Computed values

Compound, Symmetry, Case, Theory, Remark, Vacuum work function [eV]
Co6TaTi5, -, "(010)-oriented film, ~12 Å thick ({110} of the parent cubic lattice), outermost Co replaced by Ni", BLYP, doubtful, 3.1
(11-20)-oriented BaSbAs surface, P3m1, 12.0-Å-thick slab, DFT (LDA), -, 3.4